Simulation summary

- reactant adduct in the vapor-phase ligand-exchange step SiF4 + AlCl3 → SiClF3 + AlCl2F, spin multiplicity 1: ωB97X-D3(BJ) Si-F distance (bond that the reaction breaks) 1.62 Å, Si-F Mayer bond order (bond that the reaction breaks) 0.95, Al-Cl distance (bond that the reaction breaks) 2.10 Å, Al-Cl Mayer bond order (bond that the reaction breaks) 1.15, Si-Cl distance (bond that the reaction forms) 3.38 Å, Si-Cl Mayer bond order (bond that the reaction forms) 0.07
- transition state of the gas-phase ligand exchange RuOF4 + SiH3N(CH3)2 → RuO(N(CH3)2)F3 + SiH3F, on the singlet potential energy surface: ωB97X-D3(BJ) Si-F distance (forming bond) 1.78 Å, Si-F Mayer bond order (forming bond) 0.65
- reactant adduct in the vapor-phase ligand-exchange step AlF3 + SiH2Cl2 → AlClF2 + SiH2ClF, spin multiplicity 1: ωB97X-D3(BJ) Si-F distance (bond that the reaction forms) 2.67 Å, Si-F Mayer bond order (bond that the reaction forms) 0.08
- gaseous SiF(NCO)⁺, doublet, cation of: fluoro(isocyanato)silicon: ωB97X-D3(BJ) Si-F distance 1.549 Å, Si-N distance 1.623 Å, F-Si-N angle 118 degrees
- gaseous SiF3(OCH2CF3)⁺, doublet, cation of: trifluoro(2,2,2-trifluoroethoxy)silane: ωB97X-D3(BJ) Si-F distance (center to ligand) 1.552 Å, Si-O distance 1.706 Å, smallest F-Si-F angle 113 degrees, largest F-Si-F angle 114 degrees, smallest F-Si-O angle 105 degrees, largest F-Si-O angle 106 degrees
- gaseous SiFClBr2, name: dibromochlorofluorosilane: ωB97X-D3(BJ) Si-F distance 1.581 Å, Si-Cl distance 2.014 Å, Si-Br distance (center to ligand) 2.173 Å, Br-Si-Br angle 111 degrees, Br-Si-Cl angle 110 degrees, Br-Si-F angle 108 degrees
- gas-phase ligand-exchange reaction MoOF4 + Si2H6 → MoH(O)F3 + SiH3SiH2F: ωB97X-D3(BJ) Si-F distance (new bond in the second product) 1.61 Å, Si-F Mayer bond order (new bond in the second product) 1.06, Hirshfeld charge on the Si at the reaction site in the second product 0.33 e
- gaseous SiF2I2: PBE0-D3(BJ) Si-F distance 1.58 Å, Si-I distance 2.40 Å